DFT (r2SCAN) run on B3NP2 (Imm2), +2.4% uniaxial strain along [001] finished: strain-induced change in total energy = 6.804 meV per atom, uniaxial stress σ (positive in tension) = 9.723 GPa
DFT-PBEsol run on tetragonal As1 F5 Na2 (I4mm, tetragonal) finished: formation enthalpy = -2.34 eV atom⁻¹
DFT (r2SCAN) run on trigonal I6 In1 Pb1 Sc1 (P312, trigonal) (remark: without LO-TO splitting) finished: top zone-centre optical mode = 191 cm⁻¹
DFT (r2SCAN) run on orthorhombic Hg2 S2 Te3 Zn3 (Imm2, orthorhombic), -1% uniaxial strain along [100] finished: lattice parameter a = 4.184 angstrom, b-axis length = 4.264 angstrom, lattice parameter c = 30.41 angstrom, mass per unit volume = 6.390 g/cc, mean distance to the closest neighbouring atom = 2.551 angstrom, shortest Te–neighbor distance in the first coordination shell = 2.614 angstrom
hybrid DFT (HSE06) run on tetragonal Br2 Cl4 Cs2 Pb1 (I4/mmm, tetragonal) finished: atomic volume = 36.1 Å³/atom
WC run on cubic Er3 In1 O1 (Pm-3m, cubic) (remark: doubtful: differences from other cells or methods may come from unequal k-meshes, smearings or other settings) finished: DOS near EF (about ±0.2 eV) = 9.552 states/eV per atom, spin polarization near EF = -98.35 %
DFT (r2SCAN) run on tetragonal Al4 As5 Sc1 (I-4, tetragonal) finished: hole effective mass (harmonic mean over directions) = 0.571 m_0
hybrid DFT (HSE06) run on TiCoAg (I4mm) finished: formation enthalpy = 0.12 eV atom⁻¹
DFT-PBEsol run on CdZn3S4 (R3m), at 0.5 GPa finished: atomic volume = 20.4 Å³/atom
rVV10 run on rhombohedral S6 V2 W1 (R-3, rhombohedral) finished: softest optical mode frequency at q = 0 (negative if unstable) = 25.85 cm⁻¹
DFT-PBEsol run on orthorhombic Ir3 Mg2 Zn3 (Amm2, orthorhombic) finished: DOS near EF (about ±0.2 eV) = 0.527 states/eV per atom, modulus of rigidity (Hill average) = 63.87 GPa, Hill Young's modulus EH = 168.9 GPa, νH = 0.322, longitudinal sound velocity vl (polycrystalline) = 4.585 km s⁻¹, S-wave velocity of the polycrystalline material = 2.348 km s⁻¹
DFT-PBEsol run on rhombohedral Cd2 Mg5 Se7 (R3m, rhombohedral) finished: Debye characteristic temperature from elastic data = 217.4 K
GW (G0W0 from r2SCAN) run on trigonal Te (P3₁21, trigonal), -1% uniaxial strain along [0001] finished: computed Eg^dir = 1.222 eV; vs experiment: unstrained Te (P3121): band gap = 0.33 eV (298 K)
DFT (r2SCAN) run on Cu2CdSiSeTe3 (Cm) (remark: without LO-TO splitting) finished: top zone-centre optical mode = 367 cm⁻¹
PET-OMAD-S (machine-learned potential) run on tetragonal Pd5 Si1 Y1 (P4/mmm, tetragonal) finished: softest optical mode frequency at q = 0 (negative if unstable) = 93.49 cm⁻¹
hybrid DFT (HSE06) run on orthorhombic Al4 Ge1 O10 Ti1 (Amm2, orthorhombic), on the lattice of Al4HfTiO10 finished: computed Eg^dir = 5.102 eV